First-principles data

1. ZnTi$_{2}$O$_{4}$ (zinc titanium oxide) (Fd$\bar{3}$m), -2% biaxial strain in the (111) plane: DFT (r2SCAN) volume per atom 11 Å³/atom
2. CsVBr$_{6}$ (cesium vanadium bromide) (F$\bar{4}$3m): hybrid DFT (HSE06) volume per atom 40 Å³/atom
3. Ag4AlGa3Te8 (C2): DFT (PBEsol) volume per atom 30 Å³/atom
4. ordered In$_{0.75}$Al$_{0.25}$Sb (Amm2): DFT (r2SCAN) volume per atom 34 Å³/atom
5. Nb-Ru-Al compound NbRu$_{4}$Al$_{3}$ (Cmmm), +1.6% biaxial strain in the (100) plane: HISS volume per atom 14 Å³/atom
6. cubic K$_{3}$AlF$_{6}$, started as Fm-3m: SOGGA volume per atom 16 Å³/atom
7. MoMnAs (molybdenum manganese arsenide) (P4/nmm): DFT (PBEsol) (remark: not the ground state) volume per atom 15 Å³/atom
8. Y4AuAsSe2 (P-1): PET-OMAD-S (machine-learned potential) volume per atom 24 Å³/atom